Crystal  Case  Theory  Remark  Shortest edge of the pseudocubic cell [Å]  Middle edge of the pseudocubic cell [Å]  Longest edge of the pseudocubic cell [Å]
P21/c Hf0.5Zr0.5O2 with 12.5% of the cations replaced by La, charge-balanced by O vacancies at 3.12% site concentration  polar-phase (001) in-plane lattice, ε_∥ = -2%, this phase in its lowest-energy epitaxial orientation, single quasirandom Hf14Zr14La4O62 supercell  GGA-PBEsol  not checked against measurements  5.004  5.173  5.433